Ag2 P1 S6 Sb1 [#8] was studied in PET-MAD-S 1.6 (machine-learned potential), where its ΔH<sub>f</sub> equals -0.17 eV atom⁻¹.
Within PBEsol, PdPt5Ge3 [Amm2] is found to have a ΔH<sub>f</sub> of -0.43 eV atom⁻¹.
Within PET-OMAD-S (machine-learned potential), Ga4 N3 P1 [#8] is found to have a ΔH<sub>f</sub> of -0.07 eV atom⁻¹.
Si5 Sn3 [#215] was studied in MS2 (remark: doubtful: it includes the strain energy of another functional's geometry), where its ΔH<sub>f</sub> equals 0.19 eV atom⁻¹.
Al2In2P2AsSb [Pmm2] was studied in PBEsol, where its ΔH<sub>f</sub> equals -0.25 eV atom⁻¹.
Cd3 Se1 Te3 Zn1 [#160] was studied in r2SCAN+D3(BJ), where its ΔH<sub>f</sub> equals -0.57 eV atom⁻¹.
Within r2SCAN, Al1 As4 Ga5 P2 [#1] (remark: doubtful: it includes the strain energy of another functional's geometry) is found to have a ΔH<sub>f</sub> of -0.50 eV atom⁻¹.
Within PBE, N6 Nb2 Ta1 V3 [#174] (remark: doubtful: it includes the strain energy of another functional's geometry) is found to have a ΔH<sub>f</sub> of -1.10 eV atom⁻¹.
Within PBE+D3, Bi1 Sb1 Te3 [#10] (remark: doubtful: it includes the strain energy of another functional's geometry) is found to have a ΔH<sub>f</sub> of -0.18 eV atom⁻¹.
Ge1 Si2 Sn1 [#156] was studied in RPBE (remark: doubtful: it includes the strain energy of another functional's geometry), where its ΔH<sub>f</sub> equals 0.14 eV atom⁻¹.
Within LDA, Bi1 S3 Sb1 [#12] is found to have a ΔH<sub>f</sub> of -0.40 eV atom⁻¹.
As3 In4 P1 [#8] was studied in r2SCAN+D3(BJ) (remark: doubtful: it includes the strain energy of another functional's geometry), where its ΔH<sub>f</sub> equals -0.37 eV atom⁻¹.
Within PBEsol, Fe2 Mn1 Ni9 [#123] is found to have a ΔH<sub>f</sub> of -0.09 eV atom⁻¹.
Cd1 Mg1 Se2 [#26] was studied in PBEsol, where its ΔH<sub>f</sub> equals -0.89 eV atom⁻¹.
Within RPBE, S4 Sn1 Ti1 [#10] (remark: doubtful: it includes the strain energy of another functional's geometry) is found to have a ΔH<sub>f</sub> of -0.72 eV atom⁻¹.
Within r2SCAN, Pt2 S1 Se2 Te1 [#156] (remark: doubtful: it includes the strain energy of another functional's geometry) is found to have a ΔH<sub>f</sub> of -0.40 eV atom⁻¹.
Within r2SCAN+D4, a 2D slab of Bi1 Sb3 Te6 [#6] (1 layer) (remark: doubtful: it includes the strain energy of another functional's geometry) is found to have a ΔH<sub>f</sub> of -0.12 eV atom⁻¹.
Within r2SCAN+rVV10, orthorhombic Ti<sub>3</sub>Sn (remark: doubtful: it includes the strain energy of another functional's geometry) is found to have a ΔH<sub>f</sub> of -0.35 eV atom⁻¹.
Within PBE, Li2GaInO4 [C2221] is found to have a ΔH<sub>f</sub> of -1.84 eV atom⁻¹.
Within r2SCAN+D3(BJ), Bi1 S1 Sb3 Se5 [#8] (remark: doubtful: it includes the strain energy of another functional's geometry) is found to have a ΔH<sub>f</sub> of -0.29 eV atom⁻¹.
Cl1 K2 P1 Pb1 [#65] was studied in SevenNet-l3i5 (machine-learned potential) (remark: doubtful: it relaxed to a cell whose proportions differ from the given one's by over 8%), where its ΔH<sub>f</sub> equals -0.67 eV atom⁻¹.
Hf1 Os2 [#194] was studied in PBEsol (remark: doubtful: it includes the strain energy of another functional's geometry), where its ΔH<sub>f</sub> equals -0.37 eV atom⁻¹.
Within MACE-MPA-0 (machine-learned potential), a 2D slab of Se4 Ti1 Zr1 [#10] (1 layer) (remark: doubtful: it includes the strain energy of another functional's geometry) is found to have a ΔH<sub>f</sub> of -1.20 eV atom⁻¹.
Ge2 O8 Si1 Zr1 [#10] was studied in PBE, where its ΔH<sub>f</sub> equals -2.14 eV atom⁻¹.
Within PBEsol, TiW [Cmmm] is found to have a ΔH<sub>f</sub> of -0.03 eV atom⁻¹.
Within optB88-vdW, C3 Ge2 Si5 [#8] (remark: doubtful: it includes the strain energy of another functional's geometry) is found to have a ΔH<sub>f</sub> of 0.20 eV atom⁻¹.
Within SevenNet-0 (machine-learned potential), magnesium metagermanate ilmenite is found to have a ΔH<sub>f</sub> of -2.16 eV atom⁻¹. As measured, MgGeO3 (phase not stated) has a formation enthalpy of -1208.3 kJ/mol (298 K).
Within PET-OMat-S (machine-learned potential), Mg6SiGe2 [Immm] is found to have a ΔH<sub>f</sub> of -0.23 eV atom⁻¹.
Mo2Cr [I4/mmm] was studied in rVV10 (remark: doubtful: it includes the strain energy of another functional's geometry), where its ΔH<sub>f</sub> equals 0.08 eV atom⁻¹.
Mo3 Na1 Se3 [#176] was studied in PBE, where its ΔH<sub>f</sub> equals -0.65 eV atom⁻¹.
IrNiSi2 [Pmc21] was studied in r2SCAN, where its ΔH<sub>f</sub> equals -0.61 eV atom⁻¹.
Within PBEsol, Mg5CdSeTe5 [Cm] is found to have a ΔH<sub>f</sub> of -0.80 eV atom⁻¹.